a mean-field microkinetic model on r²SCAN+rVV10//rev-vdW-DF2 (worse than guessing on published processes) run on thermal ALD of HfSi on Si-terminated HfSi(210) (axes b < c < a) from Hf(N(CH3)2)3Cp, then SiH3N(CH3)2, doses: 10 Pa for 2 s then 100 Pa for 10 s, with 5 s purges (remark: this model missed its lab check; the model has no sink for the precursor's carbon, so any that stays limits growth; no growth of HfSi, with solid SiC favoured; that may be false, as this functional puts deposition too far uphill) finished: net Hf growth per cycle (100 °C) = 0.00 atoms/nm², net Si growth per cycle (100 °C) = 0.00 atoms/nm², net Hf growth per cycle (400 °C) = 0.00 atoms/nm², net Si growth per cycle (400 °C) = 0.00 atoms/nm²